GGA-PBEsol gives a neutral yttrium interstitial (Y<sub>i</sub>) in Y<sub>8</sub>C<sub>4</sub>Bi [#12] (26-atom supercell, elemental reference states) a defect formation enthalpy ΔH<sub>f</sub> of 3.52 eV.

r2SCAN+D4 predicts that a neutral gallium-site vacancy (V<sub>Ga</sub>) (site 1 of 3) in GaS [#12] (S-rich limit, 36-atom supercell) has a defect formation enthalpy ΔH<sub>f</sub> of 1.87 eV.

r²SCAN gives neutral antisite platinum on the silicon sublattice (Pt<sub>Si</sub>) in YPtSi [#62] (24-atom supercell, elemental reference states) a defect formation enthalpy ΔH<sub>f</sub> of 0.31 eV.

GGA-PBEsol predicts that a neutral indium-site vacancy (V<sub>In</sub>) in FrInO<sub>2</sub> [#122] (32-atom supercell, elemental reference states) has a defect formation enthalpy ΔH<sub>f</sub> of 8.03 eV.